DFT results

Compound & Space group & Theory & Remark & Magnetic moment per atom [μB/atom] \\
\hline
hexagonal ThHg3 & P63/mmc, no. 194 & DFT (r2SCAN) & - & 0.00 \\
hexagonal Mg2TiB6 & P6/mmm, no. 191 & DFT (r2SCAN) & - & 0.00 \\
orthorhombic CsAuP & Cmce, no. 64 & r²SCAN+rVV10 & - & 0.00 \\
orthorhombic Cu3TaO4 & Cmmm, no. 65 & DFT (r2SCAN) & - & 0.00 \\
monoclinic Li6BP(PO4)2 & Pm, no. 6 & r²SCAN+rVV10 & - & 0.00 \\
trigonal In2SnSe3 & P-3m1, no. 164 & r²SCAN+rVV10 & - & 0.00 \\
hexagonal ScAlO3 & P63cm, no. 185 & DFT (r2SCAN) & - & 0.00 \\
mitrofanovite Pt3Te4 & - & optB86b-vdW & - & 0.00 \\
MoRhSi & Pnma & DFT (r2SCAN) & the magnetic order is undecided & 0.00 \\
tetragonal Sr2AgZn2V3O12 & I41/acd, no. 142 & DFT (r2SCAN) & - & 0.00 \\
trigonal In4AsSe & P-3m1, no. 164 & r²SCAN+rVV10 & - & 0.00 \\
triclinic Sc12Ti5N18 & P-1, no. 2 & DFT (r2SCAN) & - & 0.00 \\